Simulation summary

According to r2SCAN+rVV10, CaRu2Si2 (I4/mmm) has a net magnetization of 0.00 Bohr magnetons per atom.
At the r²SCAN level, KBaCoH6 (F-43m) shows a net magnetization of 0.00 Bohr magnetons per atom.